1T-SnSe2 (P-3m1) by optB86b-vdW -> formation energy from the elements -0.34 eV per atom; vs lab value: formation enthalpy -124.7 kJ/mol (298 K)
La1 Pb1 Sb1 Th1 (No. 123) by r2SCAN meta-GGA -> formation energy from the elements -0.97 eV per atom
C2 La1 Ta1 (No. 166) by r2SCAN meta-GGA -> formation energy from the elements -0.30 eV per atom
Ga1 Te1 Zr1 (No. 139) by r²SCAN+rVV10 -> formation energy from the elements -0.82 eV per atom
PbSi2O5 (Pmn21) by r²SCAN+rVV10 -> formation energy from the elements -2.60 eV per atom
Ir1 Th3 (No. 221) by DFT (PBE) -> formation energy from the elements 0.01 eV per atom
Al4 As2 Ge1 I2 (No. 20) by HSE06+D3 -> formation energy from the elements -0.41 eV per atom
In2 N2 Ti3 (No. 164) by r2SCAN meta-GGA -> formation energy from the elements -1.11 eV per atom